Calculated properties

Ti2SiN [P63/mmc]
functional: r2SCAN
crystallographic density Dx: 4.68 g/cc
cohesive energy Ec: 6.02 eV atom⁻¹
density of states at the Fermi level: 0.323 per eV per atom

NaLi6Au5 [Immm]
functional: r2SCAN
mean E_vac for a set of vacancies: 0.33 eV

Ti6ZnSb (1 1 1) [Pm-3]
functional: r2SCAN
electron work function: 3.6 eV

Li12Pa3WSe16 [P1]
functional: r2SCAN
mean atomic volume: 22 Å3/atom

tetragonal Ta5Si3, W at infinite dilution
functional: r2SCAN
solution energy of W: -0.46 eV
ΔH_sol(W) at saturation: -0.25 eV
V(cell with one W solute) − V(pristine cell): -2.7 Å3

Ti2VMo2 [R-3m]
functional: r2SCAN
bulk modulus: 170 GPa

BaCa6O(PO4)4 [R-3m]
functional: derived from the study of a defect (r2SCAN, against HSE06's band edges), and from the study of self-trapping (r2SCAN, with the carrier's self-interaction removed)
hole-to-proton replacement energy: -0.93 eV

Sc15RhC8 [P3m1]
functional: r2SCAN
highest magnetic moment on any atom: 0.11 Bohr magnetons
saturation magnetic polarisation Js: 0.00 T
magnitude of the spin polarisation of the Fermi-level density of states: 44 %
E(lowest non-FM order) − E(FM): 31 meV per magnetic atom

TiNiSi-type NbOsSi (1 0 1)
functional: r2SCAN
surface formation energy: 2.5 J m⁻²

AlSiSe [R-3m]
functional: r2SCAN+rVV10
E_f: -0.6 eV atom⁻¹

rhombohedral BiFeO3
functional: r2SCAN
E_f: -1.5 eV atom⁻¹

Ca2P2Se6 [P21/c]
functional: HSE06
computed minimum direct band gap: 3.21 eV
computed band gap in the presence of spin-orbit coupling: 3.17 eV

ordered Mg0.25Zn0.75Se [Pmn21]
functional: HSE06
computed band gap: 2.8 eV

YIn3Se6 [R3]
functional: the study of doping limits (r2SCAN, against HSE06's band edges)
CBM energy minus n-type Fermi-level pinning energy: -0.72 eV
p-type pinning energy relative to the VBM: 0.56 eV

In5SnSb3Te [P1]
functional: r2SCAN
mean atomic volume: 36 Å3/atom

PdSi [P4/nmm]
functional: r2SCAN
computed band gap: 0.0 eV
experiment: PdSi (B31, Pnma): band gap = 0 eV (a metal, no gap)

Sr3GaAlP4 [C2]
functional: the study of doping limits (r2SCAN+rVV10, against HSE06's band edges)
p-type pinning energy relative to the VBM: -0.17 eV
CBM energy minus n-type Fermi-level pinning energy: 0.068 eV

AlSiTe3 [P-31m]
functional: HSE06
Nv*K* for holes (HSE06): 3.0
smallest eigenvalue of the HSE06 hole effective mass tensor: 0.25 m_0
maximum effective mass of holes over all directions with the HSE06 hybrid functional: 21.46 m_0
smallest HSE06 direct gap between the top two valence bands near the band edge: 0.23 eV
assured hole Fermi surface complexity factor (HSE06): 3.0
assured DOS mass md* for holes from HSE06: 0.77 m_0

Pd8Si (3 0 1) [I4/mmm]
functional: r2SCAN
E_ads of CO (r2SCAN): -2.028 eV

Co3GaSnS2 [R-3m]
functional: r2SCAN+rVV10
computed band gap: 0.1 eV

Zn2VN3 [Cmc21], Ga on Zn's site
functional: the study of a defect (r2SCAN, against HSE06's band edges)
defect formation energy at mid-gap under the most favorable growth conditions: -0.25 eV

dolomite-type BaSn(BO3)2 (10-17)
functional: r2SCAN
surface formation energy: 0.8 J m⁻²

Sr3PbO4 [Pmn21]
functional: the RPA on the rivals' mixture (on r2SCAN's orbitals)
energy relative to the competing phase assemblage in the random-phase approximation: 8 meV atom⁻¹

SrZnIn3 [I4mm], (112) surface
functional: RPBE
remark: relaxed again to a volume 9% larger than its try's
N adsorption energy (RPBE): 0.75 eV

SnTeS [P21/c]
functional: r2SCAN+rVV10
crystallographic density Dx: 4.65 g/cc
ΔE vs. competing phases: 112 meV atom⁻¹
cohesive energy Ec: 3.26 eV atom⁻¹

Mo2BC [Cmcm], (101) surface
functional: PBEsol
surface formation energy: 2.1 J m⁻²

Ca24Hf3NbO32 [P4/mmm]
functional: HSE06
computed band gap: 1.8 eV

SnTaO3 [C2], interstitial Co
functional: the study of a defect (r2SCAN, against HSE06's band edges)
defect formation energy at mid-gap under the most favorable growth conditions: -0.44 eV
energy to form the interstitial from its elemental reservoir at a mid-gap Fermi level: -0.44 eV

BeSiAsP [Cc], carriers: electrons
functional: HSE06
smallest vertical energy difference, up to 5 eV, between the electron band and the next band near the conduction band edge in HSE06: 0.00 eV

Bi4SeS5 [C2/m], interstitial C
functional: the study of a defect (r2SCAN+rVV10, against HSE06's band edges)
defect formation energy at mid-gap under the most favorable growth conditions: -0.07 eV
energy to form the interstitial from its elemental reservoir at a mid-gap Fermi level: -0.07 eV

Hf4NiRh (1 1 1) [F-43m], NSP calculation
functional: r2SCAN
surface formation energy: 2.1 J m⁻²

K3Mg2Cl7 (1 0 1) [I4/mmm]
functional: r2SCAN+rVV10
surface formation energy: 0.3 J m⁻²